* first intermediate in the aqueous cleavage of the Al-O bond of [Al(OH)3-OSi(OH)3]⁻ (a cluster model of a silicate of Al) by HF, 3 further explicit waters, etchant at 1 mol/L, a path on which the metal first binds the new group; at this point: with the bond whole and a new group other than water on the metal: ωB97M-V/SMD//B3LYP-D4 Al–O(leaving group) Wiberg bond index 0.58, central Al atomic charge (IAO) 1.56 e, IAO charge on the leaving O -1.08 e, Wiberg bond index of the newly formed Al–F bond 0.55
* the aqueous cleavage of the Si-Si bond of SiH(SiH3)2-SiH3 (a cluster model of silicon) by water (helped by NH3), 3 further explicit waters, etchant at 1 mol/L, associative path: ωB97M-V/C-PCM//B3LYP-D4 (remark: this method missed its lab check) complexation free energy at 25 °C (reactant complex minus separated reactants) 38.6 kJ/mol, ΔG_TS1 relative to the sum of the isolated reactants (Si–O bond making, T = 25 °C) 84.8 kJ/mol, Gibbs free energy of the first intermediate (adduct) relative to the separated reactants at 25 °C 74.0 kJ/mol, G_rel of the second TS (Si–Si bond rupture, 25 °C, zero at the isolated reactants) 105.8 kJ/mol, free energy of intermediate 2, with the bond cleaved and a new group on the centre, relative to the isolated reactants at 25 °C 89.9 kJ/mol, free energy of the H-transfer transition state TS3 relative to the isolated reactants at 25 °C 95.7 kJ/mol
* regular O atom near the interface of amorphous Al2O3 on β-Ga2O3(-201), 1.4 Å into the amorphous Al2O3 from interface 1, total charge +1, reaction: O-H → H on another O, sought towards the channel's middle: HSE (remark: one path at one site in one model; not checked against measurements) forward activation energy 0.32 eV, reverse energy barrier 0.55 eV, energy change of the reaction (products minus reactants) -0.23 eV
* a-SiO2 (4.1 OH/nm²), reaction O-[C3H9Si]* + MoO2Cl2 → O-MoOCl2(O[C3H9Si])* at a full inhibitor layer of hexamethyldisilazane (bound by SiMe3(NHSiMe3) + H* → SiC3H9* + SiC3H11N; 2.8 per nm²), at a gas pressure of 10 Pa, in a 1.45 nm² simulation cell: transition-state theory on optB88-vdW//r²SCAN+rVV10 (remark: not checked against measurements; one patch of a glass that a learned potential made; the product can fall back, so it assumes a further step that takes 1 s; the slab has a lower form; with estimated vibrations) log10(net TOF / s⁻¹) at 250 °C, without competing reactions -10.7, log10(net TOF / s⁻¹) at 400 °C, without competing reactions -11.1, log10(net TOF / s⁻¹) at 550 °C, without competing reactions -11.7
* phosphosilicate glass (P/Si molar ratio 0.125, simulated as Si32P4O74), reaction Si-O + HF → Si-F + H-O of one molecule with one Si-O bond, one bond chosen as representative, 1.6 Å long, coordination 4 O at the attacked Si and 2 Si at the leaving O, angle at that O 156°: r²SCAN on r²SCAN+rVV10 geometries (remark: the same calculation in r2SCAN+rVV10 missed its lab check on reaction energies; the glass is a bond-switching model) E(product) − E(empty glass) − E(free molecule) 0.22 eV
* copper (110) surface: RPBE electron work function 4.18 eV
* the reaction Al(CH3)Cl2* → Al(CH3)Cl* + Cl* on Al-terminated Al3Ta(110): rev-vdW-DF2 d(Al–Cl) at the transition state for the bond being cleaved 5.41 Å, magnitude of the TS imaginary frequency with the slab atoms held fixed 24 cm⁻¹, net Bader charge on the adsorbate in the activated complex -1.12 e, ΔZPE‡ (forward) -0.01 eV
* the gas-phase dissociation MnBr2 → MnBr + Br: r²SCAN-D4//ωB97X-D3(BJ) (remark: not checked against measurements) energy required to break the bond at T = 0 K 3.94 eV